Simulation summary

| Compound | Symmetry | System | Functional | Remark | Result |
|---|---|---|---|---|---|
| Cl₄InMoO | C2 | - | DFT-LDA | doubtful | calculated band gap 0.00 eV |
| TaTiMoS₆ (tantalum titanium molybdenum sulfide) | P3m1 | - | MS-B86bl | - | calculated band gap 0.00 eV |
| ordered ZnSe₀.₇₅Te₀.₂₅ | Pmm2 | - | DFT-LDA | - | cell volume per atom 22.1 Å3/atom |
| NiS₂ (nickel sulfide) | Pa3̄ | on the lattice of AgS2 | DFT (PBEsol) | - | net magnetic moment μ 0.32 μB/atom |
| AlO₄Sb | P2₁/c | on the lattice of ScSbO4 | DFT (PBEsol) | doubtful | mean electronic dielectric constant ε_∞ 4.855; directionally averaged long-wavelength refractive index 2.203 |
| Co₂PtPdSi₂ (cobalt platinum palladium silicide) | P4mm | +2.25% uniaxial strain along [110], other dimensions held | DFT (PBEsol) | - | calculated band gap 0.00 eV |
| ordered InAs₀.₇₅Sb₀.₂₅ | R3m | -1.5% biaxial strain in the (0001) plane | r2SCAN meta-GGA | - | elastic strain energy 4.831 meV per atom; average in-plane normal stress (+ tensile, − compressive) -1.748 GPa |
| AlInO2Cl2 | Pmm2 | - | HSE06+D3(BJ) | doubtful: the cell and its end members may not have kept one structure | enthalpy of mixing ΔH_mix from the Pmmn end members InOCl and AlOCl 92.58 meV per atom |
| Cd₅S₄Se₂Zn | Pmm2 | - | r2SCAN meta-GGA | - | a 4.138 angstrom; b 12.52 angstrom; unit cell dimension c 5.892 angstrom; theoretical density 4.973 g/cm³; mean nearest-neighbour distance 2.504 angstrom |
| BaAg₂Br₈ (barium silver bromide) | I422 | - | SOGGA | without LO-TO splitting | highest Γ-point phonon frequency 215 cm⁻¹ |
| ZnTaN2 | I41/amd | - | HSE06 hybrid DFT | without LO-TO splitting | highest Γ-point phonon frequency 563 cm⁻¹ |
| CuAl₅ intermetallic | P3̄m1 | on the lattice of AgAl5 | r2SCAN+SOC | - | average DOS within approximately ±0.2 eV of the Fermi level 0.396 states/eV per atom |